Computed values

Calculations on the (100) surface of monoclinic Ni₈Co₄Fe (C2/m) (7.8 Å film) with AM05 (remark: doubtful: it includes the strain energy of another functional's geometry) yield a surface energy σ of 3.4 J/m².
Calculations on the (11-20) surface of rhombohedral GaPdSrBa (R3m) (4.4 Å film) with DFT-PBEsol yield a surface energy σ of 0.6 J/m².